First-principles data

compound & case & theory & remark & normal kinetic energy of AlCl2 at 61.57 fs [eV] & normal kinetic energy of AlCl2 at 72.07 fs [eV] & normal kinetic energy of AlCl2 at 82.57 fs [eV] & normal kinetic energy of AlCl2 at 94.57 fs [eV] \\
\hline
rearranged form of amorphous Al2O3 with OH, then modified (OH replaced by Cl: 5.4 per nm²) & recoil ejection of AlCl2 from the surface, kick along the outward normal to the group AlCl2 as a whole, which has 2 Al-O bonds to the surface and whose Al lies 1.77 Å below the highest atom, 1.11 nm² cell at 0 K, one trajectory after a recoil of 23.68 eV & r²SCAN molecular dynamics & a learned potential made the glass & 11.44 & 10.16 & 9.55 & 9.24 \\